Calculated properties

Calculations on Pb3MgS4 (P4/mmm) (+1% biaxial strain in the (001) plane) with SCAN0 yield a calculated band gap of 1.74 eV.

With r2SCAN, we obtain for CoPdNi2Si4 (Pm) (+3% biaxial strain in the (001) plane) a calculated band gap of 0.00 eV.

With LDA, we obtain for Li2InAlSSe3 (P1, No. 1) a calculated band gap of 2.28 eV.

Calculations on InAl3AsSb3 (R3m, No. 160) with HSE06 yield a calculated band gap of 1.03 eV.